FeSi-type chromium monosilicide by r²SCAN → bulk modulus B 159 GPa
AuSiNS (space group P2_1/c) by r2SCAN+rVV10 → formation energy -0.60 eV atom⁻¹
ZrNb3Mn6Si2 (space group P3m1), (10-11) slab by r²SCAN → γ_surf 2.30 J/m2
Lu5ZrMnCo9Si2 (space group P3m1), bands: pbesol by PBEsol+Gutzwiller → ratio of the Gutzwiller effective mass to the band mass 1.16, Sommerfeld constant per mole of formula units from the Gutzwiller method 47.3 mJ/(mol K²), single-axis root-mean-square local moment of the most magnetic atom in the Gutzwiller approximation 2.00 Bohr magnetons
WBi (space group P-4m2) by r2SCAN+rVV10 → ρ_calc 13.36 g/cc, decomposition energy ΔEd (compound minus competing phases) 56 meV per atom, E_coh per atom 5.42 eV atom⁻¹, density of states at the Fermi level 0.44 per eV per atom
lithium nitridoferrate(III) (space group Ibam) by LDA → volume 8.3 A^3/atom
titanium monoarsenide (space group Fm-3m) by r2SCAN+rVV10 → bulk modulus B 122 GPa
BaMg2Sc2N4 (space group C2/m) by r²SCAN → magnetic moment per atom 0.00 μB/atom
LaCuAl (space group P-62m) by BEEF-vdW → volume 21.8 A^3/atom
Ga8C (space group C2/m) by r²SCAN → volume 18.4 A^3/atom
Co9Se8 (space group Fm-3m) by r²SCAN (remark: the magnetic order is undecided) → maximum magnetic moment on an individual atom 1.28 Bohr magnetons, spontaneous magnetization 0.02 T, magnitude of the spin polarisation of the Fermi-level density of states 19 %
Li4CaSeI4 (space group P3m1) by AFQMC on cohesion (with the RPA's size correction) → cohesive energy from auxiliary-field quantum Monte Carlo 3.24 eV atom⁻¹, fraction of the cohesive energy due to electron correlation 28 %